First-principles data

At the r²SCAN + defect scattering theory level, Ir vacancy in Ir (space group Fm-3m) shows a specific residual resistivity (dilute limit) of 4.42 μΩ cm per at.%.
According to PBEsol + defect scattering theory, substitutional Pt (Pt_{Ag}) in Ag (space group No. 225) (remark: spin-orbit coupling would change it) has a specific residual resistivity (dilute limit) of 1.09 μΩ cm per at.%.